Computed values

Formula & Symmetry & Case & Functional & Remark & Heat of formation [eV/atom] \\
\hline
Ti4GaSn & #164 & 2/2 SL & MACE-MPA-0 (machine-learned potential) & - & -0.37 \\
AgCu3Ni2AlSn & #25 & 1/1 SL & PBEsol & - & -0.12 \\
Hf6AlSn & #200 & - & rev-vdW-DF2 & doubtful: it includes the strain energy of another functional's geometry & -0.21 \\
ordered Hf0.5Ti0.5Si0.5Ge0.5 & #6 & - & PET-OMAD-S (machine-learned potential) & - & -0.79 \\
ordered Hf0.5Zr0.5C & #187 & - & MACE-MPA-0 (machine-learned potential) & - & -0.78 \\
SbAsS2I2 & #11 & 2/2 SL & PBE+D3(BJ) & - & -0.45 \\
ordered Al0.5Ga0.5P0.5As0.25Sb0.25 & #8 & 4/4 SL & PBEsol & - & -0.31 \\
NbMoS4 & Cm & - & LDA & doubtful: it includes the strain energy of another functional's geometry & -1.15 \\
YScIn2Al2N6 & #156 & 1/1 SL & PBE & doubtful: it includes the strain energy of another functional's geometry & -0.75 \\
NiPd & #129 & 2/2 SL & PBEsol & - & 0.02 \\
ScVAlAs & #6 & - & PBE & - & -0.41 \\
ordered In0.75Ga0.25Te0.5Se0.5 & #156 & - & MACE-MPA-0+D3(BJ) (machine-learned potential) & - & -0.37 \\